| Compound | Space group | Case | Method | Remark | Result |
|---|---|---|---|---|---|
| gallium vanadate | Pnc2, #30 | - | PBEsol | - | ΔH_f -2.14 eV per atom |
| CsGdTe4 | P4/nbm | (100) surface, 6.8 Å film | r²SCAN | - | net spin moment 1.17 μB/atom |
| BaIrPtGa2 (100) | P4/nmm, #129 | 10.9 Å film | r2SCAN-L | doubtful: it includes the strain energy of another functional's geometry | E_surf 0.96 J/m² |
| 2H-molybdenum diselenide | - | substitutional Y on the Mo site, 1 in 8 | LDA | doubtful: it includes the strain energy of another functional's geometry | energy of substitution 0.66 eV |
| Ba3SnN | P63/mmc | neutral Sn vacancy, 30-atom cell, from the pure elements | PET-OMat-S (machine-learned potential) | - | ΔE_f 0.95 eV |
| GaAlTeS | P3m1 | Sb substituting for Te, 1 in 9 | LDA | doubtful | net spin magnetic moment per cell 0.292 Bohr magnetons; maximum spin magnetic moment on a single atom 0.074 Bohr magnetons |
| aluminum | P31m, #157 | neutral vacancy (site 3 of 4), 54-atom cell, from the pure elements | EAM (force field) | - | ΔE_f 0.82 eV |
| IrInO4 (001) | P21/c, #14 | 7.8 Å film | PBEsol | - | average DOS within approximately ±0.2 eV of the Fermi level 0.456 states/eV per atom |
| Al2C | P-3m1, #164 | substitutional Cd on the Al site, 1 in 18 | vdW-DF3-opt2 | - | average DOS within approximately ±0.4 eV of the Fermi level 0.186 states/eV per atom |
| InAl5P3As3 | P3m1, #156 | neutral P-on-As antisite defect (site 1 of 3), 36-atom cell | BEEF-vdW | - | average DOS within approximately ±0.4 eV of the Fermi level 0.244 states/eV per atom |
| NbMo3S7Se | Cm, #8 | neutral vacant Mo site (next to 6 S), 24-atom cell, from the pure elements | BEEF-vdW | doubtful: it includes the strain energy of another functional's geometry | ΔE_f 4.80 eV |
| BeZn3Se4 | P-43m, #215 | - | DD-RSH-CAM | - | calculated band gap E_g 3.45 eV |
| ordered Ba0.75Sr0.25 (001) | Cmcm, #63 | 3.4 Å film | HSE12s | doubtful: it includes the strain energy of another functional's geometry | E_surf 0.35 J/m² |
| KRbGeI4 | Cmcm, #63 | - | PBEsol | doubtful: it relaxed to a cell whose proportions differ from the given one's by over 8% | average volume per atom 42.7 Å^3/atom |
| BaMg3 | P63/mmc | (0001) surface, 10.7 Å film | HSE06 | doubtful: it includes the strain energy of another functional's geometry | E_surf 0.45 J/m² |
| Ti3CrCN3 | R3m, #160 | - | HSEsol | - | maximum spin magnetic moment on a single atom 2.430 Bohr magnetons |